Calculated properties

Crystal, Method, Remark, Result
amorphous B41K28Si22Al9 oxide, r2SCAN+rVV10, a learned potential made the glass, mean nearest-neighbour bond distance 2.111 Å; per-atom formation energy -2.68 eV per atom
amorphous Ge13Te60S27, r2SCAN+rVV10, a learned potential made the glass, mass per unit volume 4.736 g/cm^3; E-modulus 17.5 GPa; CN_avg 2.40; mean nearest-neighbour bond distance 2.569 Å; per-atom formation energy -0.0233 eV per atom